Calculated properties

Q: What does DFT-r2SCAN give for Y5AlSn2 (space group Cmcm)?
A: The square root of the Fermi-surface average of v_F² is 1.59 10⁵ m/s.

Task: estimate the DFT-r2SCAN result for SrThNb2O8 (space group C2).
Answer: atomic volume 14 Å3/atom

Q: What does DFT-r2SCAN give for La₂AlSi₃ (space group #44)?
A: The lowest principal value of ρe-ph at room temperature from the r2SCAN functional is 16.24 μΩ cm, the ratio of the largest to the smallest principal resistivity calculated with r2SCAN is 1.76, the r2SCAN electron-phonon resistivity at 77 K in the Ziman approximation is 2.89 μΩ cm, the phonon-limited TCR at room temperature is 0.38 % per K, the Drude relaxation time at room temperature (r2SCAN) is 14.2 fs and the r2SCAN plasma frequency is 3.92 eV.

Q: What does DFT-r2SCAN give for TiWB₂O₈ (space group #82)?
A: The atomic volume is 8 Å3/atom.

Q: What does r2SCAN+rVV10 give for BiOAt (space group #62)?
A: The ρ is 8.85 g/cm3 and the energy above the lowest-energy combination of other phases is 95 meV per atom.

Task: estimate the DFT-r2SCAN result for ordered As₂Te₁.₅S₁.₅ (space group #7).
Answer: high-frequency dielectric constant 10.83

Task: estimate the DFT-r2SCAN result for Ce3Nd2O9 (space group I-4m2) (remark: 4f moments left out).
Answer: magnetization M 0.0 Bohr magnetons per atom

Q: What does DD-r2SCANH with spin-orbit coupling give for plumbous iodide (space group #189)?
A: The theoretical Eg is 1.7 eV.
Experiment gives PbI2 (hexagonal, P-3m1) a band gap of 2.3 eV (300 K, direct).

Q: What does DFT-r2SCAN give for KN3 (space group C2/m) (gap: HSE06, wavelength: 589, thickness: 500)?
A: The theoretical Kane energy parameter of the lowest vertical band-to-band transition is 0.08 eV.

Q: What does DFT-HSE06 give for KNa₂Cu₃Sb₂ (space group #166)?
A: The theoretical Eg is 1.1 eV.

Task: estimate the DFT-r2SCAN result for rock-salt silver monochloride (space group #225).
Answer: ρ 5.58 g/cm3, energy above the lowest-energy combination of other phases -65 meV per atom and atomisation energy per atom 2.73 eV atom⁻¹
In the lab, it shows a density of 5.56 g/cm³ (single crystal, 293 K) and a cohesive energy of 533.3 kJ/mol (enthalpy of atomisation at 298 K).

Q: What does r2SCAN+rVV10 give for TlBiGe₂Se₆ (space group #1) (remark: without LO-TO splitting)?
A: The highest-frequency Γ mode without LO–TO splitting is 298 1/cm.